LAK on r2SCAN geometries run on amorphous InGaZnO4 of low density (5.24 g/cm³), O atom (bonded to 1 In, 1 Ga and 2 Zn; 2.82 Å from the defect) at an O vacancy (charge 0; the missing O was bonded to 1 In, 1 Ga and 1 Zn; nearest metals Ga at 1.5 Å, In at 1.9 Å, Zn at 3.0 Å, Zn at 3.4 Å and Zn at 3.7 Å) (remark: such values missed their lab check; a learned potential made the glass) finished: ¹⁷O quadrupolar coupling constant C_Q = 0.86 MHz